Simulation summary

We ran r2SCAN on ScB12H12 [C2/c] and found that its energy of formation is -0.28 eV per atom.
We ran r2SCAN on Li3TbBi2 [P-3m1] and found that its energy of formation is -0.81 eV per atom.
When TaW2 [P-3m1] is calculated with r2SCAN, the energy of formation is -0.09 eV per atom.
We ran r2SCAN on MnCoAs2 [Pnnm] and found that its energy of formation is -0.28 eV per atom.